At the r2SCAN meta-GGA level, AgLaF4 [No. 143] shows a magnetization M of 0.0 μB/atom. At the r2SCAN meta-GGA level, the (110) surface plane of half-Heusler SnNiTh (spin polarisation off) shows a γ_surf of 1.5 J/m2. At the r²SCAN+U+rVV10 level, VTiO3 [No. 161] shows a modulus of rigidity of 83 GPa and a modulus of elasticity of 220 GPa. At the r²SCAN+rVV10 level, the (21-1) surface of Zn3Bi4Sb2 [P-1] shows an electron work function of 3.7 eV. According to r2SCAN meta-GGA, a single phosphorus impurity atom in Ta5B6 [No. 65] has a phosphorus heat of solution of 1.28 eV, an enthalpy of dissolution per P atom at saturation of 2.05 eV and a change in supercell volume due to one P atom of 6.0 Å^3. According to r2SCAN meta-GGA, a neutral missing Zn atom in In2Zn5Ba3O11 [No. 216] has a vacancy-induced change in total magnetic moment of 2 μ_B. At the RPBE level, the (21-30) surface of CeCo3Cu2 [P6/mmm] shows a γ_surf of 1.4 J/m2. At the r2SCAN meta-GGA level, HgMgSeS [No. 160] shows a computed energy gap of 0.8 eV. At the r2SCAN meta-GGA level, Nb10Ge6C [No. 162] shows a formation energy of -0.6 eV per atom. At the HSE06 hybrid DFT level, a neutral missing O atom in Sr3In2P4O16 [No. 14] (O-rich) shows a formation energy of 4.4 eV. According to r²SCAN+rVV10, zinc blende GaAs has a relative area of the {001} form in the equilibrium morphology of 0.0 %. At the r2SCAN meta-GGA level, In4Au3Cs [No. 62] (spin polarisation off) shows a theoretical density of 8.27 g/cm3, a cohesive energy (E_coh) of 2.82 eV per atom and a DOS at the Fermi level of 0.387 per eV per atom. According to r2SCAN meta-GGA, Ti5N2 [No. 15] has a mean atomic volume of 13 A^3/atom. At the r2SCAN meta-GGA level, the (331) surface plane of Cu4MgY [No. 216] shows a γ_surf of 1.5 J/m2. At the HSE06+D3 level, ordered BeTe0.5Se0.5 [No. 122] shows a mean atomic volume of 19 A^3/atom. At the r2SCAN meta-GGA level, a single arsenic impurity atom in AlZr4C2 [No. 63] shows an enthalpy of solution of As substituting for C of -1.76 eV, a C-site substitutional solution enthalpy of As at solute saturation of 1.19 eV and a volume change per As atom substituting for C of 15.7 Å^3.